DFT results

* single O2 molecule + free-standing graphene with an N-substituted divacancy (4 rim atoms replaced by N): r2SCAN+rVV10 (remark: the gas bonds to the opening on its way, and may stay there; the molecule splits and forms again on the way; the molecule can also react with the sheet) zero-point vibrational energy (ZPVE) correction at the penetration transition state, referenced to the free gas 0.016 eV